Calculations on NdPt$_{2}$(100)/Ni(100) with r2SCAN+rVV10 yield a work of separation of 3.53 J/m^2, a shortest distance across the interface of 2.48 Å and a contact potential difference (CPD) of -0.78 eV. Calculations on a film of Ag(001) on spinel-type MgAl$_{2}$O$_{4}$(001) with r2SCAN+rVV10 (remark: this method failed a lab check: a work of adhesion's change between two substrates) yield a work of separation of 0.81 J/m^2, a metal–substrate work of adhesion W$_{a}$ (not exceeding 2σ_metal) of 0.81 J/m^2 and an equilibrium contact angle of 112 °. Calculations on a Mo(111) contact on YOF(0001) with r2SCAN+rVV10 with HSE06 band edges (remark: this method failed a lab check: a barrier's change between two metals on one substrate) yield a Schottky barrier height for electrons of 2.07 eV and a Schottky barrier height for holes of 4.59 eV. With r2SCAN+rVV10, we obtain for a film of Au(111) on rock salt-type CaO(001) an interfacial spacing d of 2.79 Å. Calculations on the GaO$_{1.29}$N$_{0.14}$–InAs interface with r2SCAN (remark: a learned potential made the glass; this method failed its lab check) yield an insulator density of 5.039 g/cm3 and an optical permittivity of the dielectric of 3.616. With r2SCAN+rVV10, we obtain for OsP$_{2}$(001)/cubic LaAlO$_{3}$(110) a work of separation of 1.52 J/m^2, a shortest distance across the interface of 1.69 Å and an interfacial dipole of 1.44 eV. Calculations on a film of Sb(0001) on matlockite-type BiOCl(001) with r2SCAN+rVV10 (remark: this method failed a lab check: a work of adhesion's change between two substrates) yield a work of separation of 0.27 J/m^2, a metal–substrate work of adhesion W$_{a}$ (not exceeding 2σ_metal) of 0.27 J/m^2 and an equilibrium contact angle of 96 °. Calculations on cubic CdSe(110) on an AgAlTe$_{2}$(110) substrate with HSE06 (remark: not checked against measurements) yield a valence-band edge of the film above that of the substrate of -0.77 eV and a conduction-band edge of the film above that of the substrate of -1.34 eV. With r2SCAN+rVV10 with HSE06 band edges, we obtain for P3221 SiO2(10-10) on Pbca HfO2(010) a valence-band edge of the film above that of the substrate of -0.45 eV and a conduction-band edge of the film above that of the substrate of 1.40 eV. With r2SCAN+rVV10 with HSE06 band edges, we obtain for an YSb(100) contact on ZnO(10$\bar{1}$0) (remark: this method failed a lab check: a barrier's change between two metals on one substrate) a Schottky barrier height for electrons of 0.00 eV and a Schottky barrier height for holes of 2.52 eV. With r2SCAN+rVV10, we obtain for NiSb(10$\bar{1}$0)/AlF$_{3}$(01$\bar{1}$2) a shortest distance across the interface of 2.92 Å and an interfacial dipole of -1.36 eV. With r2SCAN with hybrid band edges, we obtain for the La$_{0.9}$Ba$_{0.1}$O$_{1.45}$–4H-SiC interface (remark: a learned potential made the glass; this method failed a lab check: barrier for electrons) a conduction band offset (insulator relative to the semiconductor) of 0.096 eV. With r2SCAN+rVV10 with HSE06 band edges, we obtain for I4/mcm SrS2(112) on Pnnm InS(010) a valence-band edge of the film above that of the substrate of 0.67 eV and a conduction-band edge of the film above that of the substrate of 1.15 eV. Calculations on Ta$_{2}$GaC(0001)/CoF$_{2}$(101) with r2SCAN+rVV10 yield a shortest distance across the interface of 2.13 Å and an interfacial dipole of -0.66 eV. Calculations on Ge→B substitution at the NiGe(101)/Ge(111) junction interface (0.9·10¹⁴ at./cm²) with r2SCAN (remark: the Fermi level reaches a band edge; an idealized interface; this method failed its lab check) yield a change in n-type Schottky barrier height (doped − undoped) of 0.14 eV. With r2SCAN+rVV10, we obtain for PbS(100)/CdAs$_{2}$O$_{6}$(10$\bar{1}$2) a work of separation of 0.59 J/m^2, a shortest distance across the interface of 2.41 Å and an interfacial dipole of -1.17 eV. Calculations on the interface between Pd$_{5}$In$_{3}$ and AlGaAs$_{2}$(001) with r2SCAN with HSE06 band edges (remark: this method failed its lab check) yield a Schottky barrier height for electrons of 0.97 eV and a Schottky barrier height for holes of 0.77 eV. Calculations on Si→Ge substitution at the ScSi(010)/Si(001) junction interface (0.42·10¹⁴ at./cm²) with r2SCAN (remark: an idealized interface; this method failed its lab check) yield a segregation energy from bulk Si of -0.16 eV and a segregation energy from bulk ScSi of -0.08 eV. With a dielectric-dependent hybrid + SOC, we obtain for the LaScO$_{3}$/BiScO$_{3}$ heterojunction, strained to BiScO$_{3}$ (001) a valence-band edge of the first layer above that of the second layer of -0.870 eV, a theoretical band gap of the first layer of 6.176 eV and a theoretical band gap of the second layer of 3.488 eV. With r2SCAN+rVV10 with HSE06 band edges, we obtain for a TiGa$_{3}$(001) contact on BeO(10$\bar{1}$0) (remark: this method failed a lab check: a barrier's change between two metals on one substrate) a Schottky barrier height for electrons of 4.77 eV and a Schottky barrier height for holes of 4.83 eV. With r2SCAN+rVV10 with HSE06 band edges, we obtain for a ScSi(010) contact on Sc$_{2}$Te$_{3}$(001) (remark: this method failed a lab check: a barrier's change between two metals on one substrate) a Schottky barrier height for electrons of 0.11 eV and a Schottky barrier height for holes of 0.22 eV. Calculations on ScAl$_{3}$N$_{4}$(010) [wurtzite (11-20)] on a SnSe$_{2}$(0001) substrate with r2SCAN+rVV10 with HSE06 band edges yield a valence-band edge of the film above that of the substrate of -0.52 eV and a conduction-band edge of the film above that of the substrate of 3.25 eV. With r2SCAN with HSE06 band edges, we obtain for the interface between ScIr and Si(110) (remark: this method failed its lab check) a Schottky barrier height for electrons of 0.30 eV and a Schottky barrier height for holes of 0.81 eV. With r2SCAN with HSE06 band edges, we obtain for the interface between Eu and 3C-SiC(100) (remark: this method failed its lab check) a Schottky barrier height for electrons of 0.58 eV and a Schottky barrier height for holes of 1.64 eV.